Simulation summary

fcc Ir symmetric tilt Σ5 (210)/[001] GB with Zn solute, substitutional at the most compressed Ir site, one solute per 0.83 nm²; r²SCAN (remark: this method missed its lab check); ΔE_seg (bulk Ir substitutional reference, negative = exothermic segregation): -0.13 eV